Calculated properties

When CaCuSbTe₃ [P2₁/m] is calculated with DFT-HSE06, the calculated band gap is 1.2 eV. When Hf4AgN2 [Cmcm] is calculated with DFT-r2SCAN, the electrons per atom (filled shells, Hf 5d) is 2.8, the band centre from the Fermi level (filled shells, Hf 5d) is -2.67 eV, the electrons per atom (filled shells, Ag 4d) is 9.6, the band centre from the Fermi level (filled shells, Ag 4d) is -5.91 eV, the electrons per atom (filled shells, N 2p) is 4.1 and the band centre from the Fermi level (filled shells, N 2p) is -5.21 eV. When Sc₂GaN [R3̄m] is calculated with DFT-r2SCAN, the bulk modulus is 117 GPa. We ran DFT-r2SCAN on Cu2FeSe4 [Imma] and found that its states at the Fermi level is 0.45 per eV per atom. When La₂Pt₅Cu₅ [Pmmm] is calculated with DFT-r2SCAN, the plasma frequency is 4.08 eV, the rms Fermi velocity is 5.16 ×10⁵ m/s, the resistivity times mean free path is 16.2 ×10⁻¹⁶ Ω m², the lowest plasma frequency is 3.42 eV, the highest plasma frequency is 5.14 eV and the resistivity times mean free path along best axis is 11.1 ×10⁻¹⁶ Ω m². When BaMg₂Au₄Zn [R3̄m] is calculated with DFT-r2SCAN, the formation energy is -0.5 eV per atom. When RbLiZnS₂ [I4̄m2] is calculated with DFT-r2SCAN, the electron effective mass is 0.29 electron masses. When MnRhZn₂ [I4/mmm] is calculated with DFT-r2SCAN, the states at the Fermi level is 0.31 per eV per atom.